[LDA] RhPt (P4/mmm), (101) facet, 6.8 Å thick layer (remark: doubtful: it includes the strain energy of another functional's geometry): surface energy = 2.39 J/m2
[PBE+D4] CsCl-type KCl, (110) facet, 10.8 Å thick layer (remark: doubtful: it includes the strain energy of another functional's geometry): surface energy = 0.25 J/m2; vs experiment: KCl (Fm-3m): surface energy 0.11 J/m² (298 K)
[PET-MAD-S 1.6 (machine-learned potential)] AgInBi (Imm2), (010) surface, 8.4 Å film: surface energy = 0.17 J/m2
[r2SCAN] Sb₂Te₃ (Immm), (100) facet, 8.6 Å thick layer (remark: doubtful: it includes the strain energy of another functional's geometry): surface energy = 0.17 J/m2
[PBEsol] AuBi₂ (Fm3̄m), (111) facet, 4.1 Å thick layer (remark: doubtful: it includes the strain energy of another functional's geometry): surface energy = 0.46 J/m2
[rigid-ion Morse (force field)] ordered Mg₀.₂₅Zn₀.₇₅O (Amm2), (010) facet, 3.8 Å thick layer (remark: doubtful: the cell's symmetry or starting geometry may have kept it from a lower structure): surface energy = 3.05 J/m2
[PBEsol] NaSbO₂ (C2/c), (001) facet, 10.9 Å thick layer: surface energy = 0.47 J/m2
[rev-vdW-DF2] NbP2 (C2/m), (100) surface, 7.7 Å film: surface energy = 2.44 J/m2
[PBE] CaMoS2Cl (I-4m2), (100) surface, 3.8 Å film (remark: doubtful: it includes the strain energy of another functional's geometry): surface energy = 0.59 J/m2
[WC] ordered W₀.₅Mo₀.₅ (Cmmm), (010) facet, 4.5 Å thick layer (remark: doubtful: it includes the strain energy of another functional's geometry): surface energy = 3.22 J/m2
[PBEsol] Ba₂N (R3̄m), (112̄0) facet, 9.8 Å thick layer: surface energy = 0.34 J/m2
[PBE] HfSnSe₄ (I4₁/a), (001) facet, 3.4 Å thick layer: surface energy = 0.34 J/m2
[rev-vdW-DF2] ordered Ta₀.₅Nb₀.₅Al₃ (C2/m), (010) facet, 9.6 Å thick layer (remark: doubtful: it includes the strain energy of another functional's geometry): surface energy = 2.16 J/m2
[r2SCAN] Ca₂P (R3̄m), (112̄0) facet, 14.6 Å thick layer (remark: doubtful: it includes the strain energy of another functional's geometry): surface energy = 0.72 J/m2
[PBEsol] Hg₃S₂Se (I4̄m2), (100) facet, 6.3 Å thick layer: surface energy = 0.25 J/m2
[r2SCAN] Li₂AgCl₃ (Immm), (010) facet, 13.1 Å thick layer (remark: doubtful: it includes the strain energy of another functional's geometry): surface energy = 0.18 J/m2
[LDA] In2Te2S (Cm), (010) surface, 8.5 Å film (remark: doubtful: it includes the strain energy of another functional's geometry): surface energy = 0.30 J/m2
[PBE+rVV10L] In (I4/mmm), (001) facet, 6.9 Å thick layer (remark: doubtful: it includes the strain energy of another functional's geometry): surface energy = 0.53 J/m2; vs experiment: In (I4/mmm): mean surface energy 0.6 J/m²
[MACE-MPA-0 (machine-learned potential)] hexagonal Na₃Sb, (0001) facet, 14.2 Å thick layer: surface energy = 0.25 J/m2
[PBE+rVV10L] Mg2ZnO3 (P-3m1), (10-10) surface, 7.8 Å film (remark: doubtful: it includes the strain energy of another functional's geometry): surface energy = 2.76 J/m2
[rev-vdW-DF2] CuScSe2 (I-42d), (110) surface, 8.0 Å film (remark: doubtful: it includes the strain energy of another functional's geometry): surface energy = 0.38 J/m2
[PBE] half-Heusler TiPtGe (F4̄3m), (110) facet, 6.2 Å thick layer (remark: doubtful: it includes the strain energy of another functional's geometry): surface energy = 1.96 J/m2
[PBE] Au₄Ag (R3̄m), (101̄1) facet, 7.6 Å thick layer: surface energy = 0.84 J/m2
[r2SCAN] CoFe (P-6m2), (11-20) surface, 5.0 Å film (remark: doubtful: it includes the strain energy of another functional's geometry): surface energy = 2.02 J/m2